rev-vdW-DF2//r2SCAN+rVV10 run on amorphous MoO3 with 4.1 OH per nm² (a model of molybdenum's native oxide), reaction [C2H5O]* + MoCl5 → Cl* + [C2H5O]MoCl4 at a full inhibitor layer of ethanol (bound by EtOH + OH* → C2H5O* + H2O; 3.4 per nm²), less one molecule per cell,, 1.46 nm² cell (remark: not checked against measurements; in the adsorbed product the ligand only bridges to the surface; one patch of a glass that a learned potential made) finished: reaction energy before product desorption, relative to the separated reactants = -1.05 eV
r2SCAN+rVV10 run on bare TiN(100), reaction Mo(PhEt)2 → C16H19Mo* + H* (by C-H scission, on the surface's metal atoms; Mo(PhEt)2 = bis(ethylbenzene)molybdenum) at a full inhibitor layer of bis(dimethylamino)dimethylsilane (bound by SiMe2(NMe2)2 → SiC4H12N* + C2H6N*; 1.1 per nm²), less one molecule per cell,, 1.78 nm² cell (remark: not checked against measurements; a structure isn't fully relaxed) finished: reaction energy before product desorption, relative to the separated reactants = -2.44 eV
optB88-vdW//rev-vdW-DF2 run on CN* → C* + N* on Mo(111) (remark: not checked against measurements) finished: ΔE_r (each adsorbed species calculated separately) = -0.20 eV
rev-vdW-DF2 on r2SCAN+rVV10 geometries run on Si27C18O45H54 model of organosilicate glass (SiCOH) with a methyl-to-silicon ratio of 2:3, reaction Si-CH3 + H2S → Si-SH + CH4 of one molecule with one Si-CH3 bond, scission of one 1.84 Å bond chosen for its low-energy product, with 3 O and 1 C around the attacked silicon and 3 H and 1 Si around the leaving carbon, whose other bonds lie 110°, 111° and 111° from it (remark: the same calculation in r2SCAN+rVV10 missed its lab check on reaction energies; the glass is a bond-switching model) finished: net reaction energy (zero at infinitely separated molecule and glass, byproduct evolved as free gas, exothermic negative) = -0.66 eV
rev-vdW-DF2//r2SCAN+rVV10 run on amorphous Si3N4 with 4.3 NH2 and 4.3 NH per nm², reaction [C5H7O2]* + MoCp2H2 → H* + [C5H7O2]MoH(C5H5)2 (MoCp2H2 = bis(cyclopentadienyl)dihydridomolybdenum) at a full inhibitor layer of acetylacetone (enol) (bound by Hacac + NH2* → C5H7O2* + NH3; 3.4 per nm²), less one molecule per cell,, 1.16 nm² cell (remark: not checked against measurements; its edge-sharing tetrahedra may be unusually reactive; one patch of a glass that a learned potential made; the separated products may be too high; the slab has a lower form) finished: ΔE_r for non-interacting reactants going to non-interacting products = 1.35 eV
ωB97M-V//r2SCAN+rVV10 run on a-HfO2 (6.7 OH/nm²), reaction WCl5 → WCl4* + Cl*, surface cell area 1.19 nm² (remark: not checked against measurements; one patch of a glass that a learned potential made; other bonds change too) finished: reaction energy before product desorption, relative to the separated reactants = -3.77 eV
optB88-vdW//rev-vdW-DF2 run on splitting of SiCl2CH3* into CH3* and SiCl2* on the tetragonal MoSi2(112) surface with silicon as the outermost layer (remark: not checked against measurements) finished: ΔE_r (each adsorbed species calculated separately) = -0.06 eV
optB88-vdW//rev-vdW-DF2 run on decomposition of the PF adsorbate to F and P adatoms on iridium (111) (remark: not checked against measurements) finished: ΔE_r (each adsorbed species calculated separately) = 0.51 eV
HSE06-D3(BJ)//r2SCAN+rVV10 run on a-TiO2 (4.1 OH/nm²), reaction O-H* + MoCl5 → O-MoCl4* + HCl at a full inhibitor layer of aniline (bound by aniline + OH* → C6H6N* + H2O; 2.7 per nm²), less one molecule per cell,, surface cell area 1.46 nm² (remark: not checked against measurements; one patch of a glass that a learned potential made) finished: ΔE_r for non-interacting reactants going to non-interacting products = -0.98 eV
r2SCAN+rVV10//rev-vdW-DF2 run on elementary step MoOCl2* + * → MoOCl* + Cl* on Mo5Si3(110) with Si termination (remark: this method puts whole depositions too far uphill) finished: ΔE_r (each adsorbed species calculated separately) = -0.09 eV
optB88-vdW//r2SCAN+rVV10 run on bare Cu(111), reaction [I]* + Ru(EtCp)2 → EtCp* + [I]Ru(EtCp) (Ru(EtCp)2 = bis(ethylcyclopentadienyl)ruthenium) at a full inhibitor layer of iodoethane (bound by EtI → C2H5* + I*; 2.7 per nm²), 1.48 nm² cell (remark: not checked against measurements) finished: ΔE_r for non-interacting reactants going to non-interacting products = 2.96 eV
RPBE//rev-vdW-DF2 run on scission of CH3CHCHC* into CH2CHCHC* and H* on γ-TiAl(110) terminated by Al (remark: not checked against measurements) finished: ΔE_r (each adsorbed species calculated separately) = 0.09 eV